compound	symmetry	system	method	remark	result
IrB	-	(11-20) surface slab, about 14 Å thick, with Rh for the outermost Ir	HSE	-	work function 5.11 eV
LaRhCuZn	R3m	(11-20)-oriented surface, 8.5 Å film	GGA-PBEsol	-	work function 3.65 eV
Ca2AgCu3P4	P-4m2	-	PBEsol+D3(BJ)	doubtful	extinction coefficient at 589 nm 2.021
LaRuIrB2	I-4m2	(100)-oriented surface, 5.9 Å film	SG4	doubtful	density of states within about 0.2 eV of the Fermi level 0.611 states/eV per atom
beta1-Cu3Al	-	Mg_Al, 1 in 8	GGA-PBEsol	doubtful	substitution energy 0.55 eV
Ag2Sn	I4/mmm	(100)-oriented surface, 5.5 Å film	HSE	-	work function 3.92 eV
Th3P4-type Hf3N4	-	Pt_Hf, 1 in 12	GGA-PBEsol	-	substitution energy 7.68 eV
TaSn3S7Se	P3m1	-	HSE06+D3(BJ)	-	density of states within about 0.4 eV of the Fermi level 0.146 states/eV per atom